Ga2AlPAs2 (Imm2)
functional: GW (G0W0@r²SCAN)
theoretical smallest direct gap: 2.150 eV

monoclinic indium aluminum selenide (InAlSe2) (C2/c), (001)-oriented surface, 7.4 Å film
functional: r2SCAN
electron affinity: 3.51 eV